Computed values

When the reaction Mo(N(CH3)2)4(g) + 4 H2(g) → Mo(s) + 2 N2(g) + 8 CH4(g) is calculated with rev-vdW-DF2 (remark: this method missed its lab check, putting depositions too far uphill), the ΔE_rxn (electronic) is -5.83 eV, the ΔG_rxn (200 °C, each gas at 1 bar) is -9.29 eV, the ΔG_rxn (300 °C, each gas at 1 bar) is -10.02 eV and the ΔG_rxn (400 °C, each gas at 1 bar) is -10.74 eV.